First-principles data

Calculations on the O atom (of those within 4 Å) whose 1s level changes most at an O vacancy (charge 0) in amorphous 1:3:2 indium-gallium-zinc oxide with r2SCAN with a full core hole (remark: such values missed their lab check; a learned potential made the glass; some sites include a lasting rearrangement of the glass) yield a scatter (1σ) of the centroid of the O K-edge absorption (over 32 sites) of 0.21 eV, a centroid of the O K-edge absorption (over 528 to 548 eV, with 1 eV broadening, calibrated to ZnO's measured peak, mean over the 10 sites where it's bonded to 2 Ga and 1 Zn) of 538.74 eV, a centroid of the O K-edge absorption (over 528 to 548 eV, with 1 eV broadening, calibrated to ZnO's measured peak, mean over the 5 sites where it's bonded to 1 Ga and 3 Zn) of 538.74 eV, a centroid of the O K-edge absorption (over 528 to 548 eV, with 1 eV broadening, calibrated to ZnO's measured peak, mean over the 4 sites where it's bonded to 1 In, 2 Ga and 1 Zn) of 538.56 eV and a centroid of the O K-edge absorption (over 528 to 548 eV, with 1 eV broadening, calibrated to ZnO's measured peak, mean over the 3 sites where it's bonded to 1 In, 1 Ga and 1 Zn) of 538.62 eV.
With r2SCAN with half a core hole, we obtain for the O atom (of those within 4 Å) whose 1s level changes most at an O vacancy (charge 0) in amorphous In-Ga-Zn oxide (In:Ga:Zn = 2:3:1) (remark: such values missed their lab check; a learned potential made the glass; some sites may ionize in a larger cell; some sites include a lasting rearrangement of the glass) a scatter (1σ) of the centroid of the O K-edge absorption (over 32 sites) of 0.39 eV, a centroid of the O K-edge absorption (over 528 to 548 eV, with 1 eV broadening, calibrated to ZnO's measured peak, mean over the 6 sites where it's bonded to 2 In and 1 Ga) of 538.66 eV, a centroid of the O K-edge absorption (over 528 to 548 eV, with 1 eV broadening, calibrated to ZnO's measured peak, mean over the 3 sites where it's bonded to 2 In, 1 Ga and 1 Zn) of 538.76 eV, a centroid of the O K-edge absorption (over 528 to 548 eV, with 1 eV broadening, calibrated to ZnO's measured peak, mean over the 3 sites where it's bonded to 3 In and 1 Zn) of 538.31 eV, a centroid of the O K-edge absorption (over 528 to 548 eV, with 1 eV broadening, calibrated to ZnO's measured peak, mean over the 5 sites where it's bonded to 1 In and 2 Ga) of 539.05 eV and a centroid of the O K-edge absorption (over 528 to 548 eV, with 1 eV broadening, calibrated to ZnO's measured peak, mean over the 4 sites where it's bonded to 1 In, 1 Ga and 1 Zn) of 538.46 eV.
With r2SCAN with half a core hole, we obtain for the O atom (of those within 4 Å) whose 1s level changes most at an O vacancy (charge 0) in a-GaZnO (Ga:Zn = 1:1) (remark: such values missed their lab check; a learned potential made the glass; some sites include a lasting rearrangement of the glass) a scatter (1σ) of the centroid of the O K-edge absorption (over 32 sites) of 0.22 eV, a centroid of the O K-edge absorption (over 528 to 548 eV, with 1 eV broadening, calibrated to ZnO's measured peak, mean over the 10 sites where it's bonded to 2 Ga and 1 Zn) of 538.99 eV, a centroid of the O K-edge absorption (over 528 to 548 eV, with 1 eV broadening, calibrated to ZnO's measured peak, mean over the 6 sites where it's bonded to 2 Ga and 2 Zn) of 539.16 eV, a centroid of the O K-edge absorption (over 528 to 548 eV, with 1 eV broadening, calibrated to ZnO's measured peak, mean over the 4 sites where it's bonded to 3 Ga) of 539.20 eV, a centroid of the O K-edge absorption (over 528 to 548 eV, with 1 eV broadening, calibrated to ZnO's measured peak, mean over the 6 sites where it's bonded to 1 Ga and 2 Zn) of 538.98 eV and a centroid of the O K-edge absorption (over 528 to 548 eV, with 1 eV broadening, calibrated to ZnO's measured peak, mean over the 5 sites where it's bonded to 1 Ga and 3 Zn) of 538.92 eV.